chromium zirconium vanadium oxide (CrZrVO6) (space group P4_2nm, No. 102) was studied in r2SCAN+U, where its m(Cr) equals 2.33 μ_B and its m(V) equals 0.19 μ_B.
manganese indium molybdenum fluoride (MnInMoF6) (space group P-31c, No. 163) was studied in r2SCAN+U, where its m(Mn) equals 4.29 μ_B, its m(Mo) equals 1.77 μ_B and its m(F) equals 0.05 μ_B.
Nb3WSe8 (space group Cm) was studied in r2SCAN+rVV10, where its m(W) equals -0.14 μ_B.
NbP3O9 (space group Cc, No. 9) was studied in r²SCAN, where its m(Nb) equals 1.03 μ_B.